Sr2ZrSnO6 in I4/m was studied in PBEsol, where its enthalpy of formation equals -2.89 eV atom⁻¹.

Within r²SCAN+D3(BJ)-ATM, a neutral missing Zn atom (v_{Zn}) (site 4 of 5) in CaZn5O6 in P3m1 (36 atoms per supercell) (remark: doubtful: the moment doesn't fit the electron count, so bands are partly filled on this k-mesh) is found to have a net spin magnetization integrated over the cell of 1.749 Bohr magnetons and a largest local spin magnetic moment μ_spin of 0.315 Bohr magnetons.